Simulation summary

crystal, system, functional, remark, areal density of contacts from the film's Hf to the electrode's Ti [per nm²], shortest length of contacts from the film's Hf to the electrode's Ti [Å], mean length of contacts from the film's Hf to the electrode's Ti [Å]
shorted capacitor of polar (Pca21) Hf0.5Zr0.5O2 (001) on Ti-ended TiN(111) and under Mo(110), "8 cation planes thick, ordered alloy, rock-salt TiN and bcc Mo strained to fit the film, abrupt single-domain model, polarization counted from cubic fluorite, polarized toward the top interface, at the interface that the polarization points away from", r2SCAN+rVV10, not checked against measurements, 13.9, 2.95, 3.47
ferroelectric Pca2_1 Hf₀.₅Zr₀.₅O₂(001) film sandwiched between N-terminated TiN(111) electrodes under short-circuit conditions, "8 cation planes thick, ordered alloy, rock-salt TiN strained to fit the film, abrupt single-domain model, polarization counted from cubic fluorite, with 1 O removed for each outermost cation at its top interface, polarized away from the top interface, at the interface that the polarization points toward", r2SCAN+rVV10, not checked against measurements; the film reconstructed here, 11.4, 3.20, 3.52